Within rev-vdW-DF2, Mo in place of one Ti atom 2.2 Å below the TiN(100) surface (remark: this method missed its lab check on pure metals) is found to have a substitution energy (Mo taken from solid Mo, Ti returned to solid Ti) of 2.89 eV and a segregation energy (from the like site 4.2 Å deep, negative if this site is favored) of -0.26 eV.
Within r²SCAN+rVV10 on rescaled rev-vdW-DF2 geometries, Ag-substituted Al3Ta(110) (Al-terminated, one Al → Ag, site depth 5.3 Å) (remark: the same calculation in rev-vdW-DF2 missed its lab check on pure metals) is found to have a substitution energy (Ag taken from solid Ag, Al returned to solid Al) of 1.15 eV.